Simulation summary

Calculations on CsCr3Te5 [C2/m, monoclinic] with HSE06 yield a calculated gap of one spin of 1.51 eV.
With r²SCAN, we obtain for SrLa6In5 [Immm, orthorhombic] a states at the Fermi level per eV per atom of its element (Sr 4d) of 0.46, a states at the Fermi level per eV per atom of its element (La 5d) of 0.98, a states at the Fermi level per eV per atom of its element (La 4f) of 0.11, a states at the Fermi level per eV per atom of its element (In 5s) of 0.037 and a states at the Fermi level per eV per atom of its element (In 5p) of 0.50.
With r²SCAN, we obtain for Ba2Y3Sn4 [P21/c, monoclinic] a nearest neighbours (Sn–Sn) of 3.00 Å, a nearest neighbours (Y–Sn) of 3.14 Å and a nearest neighbours (Ba–Sn) of 3.49 Å.
With r²SCAN, we obtain for Ni2Pd3Cu3 [Immm, orthorhombic] a site moments (Ni) of 0.84 μB.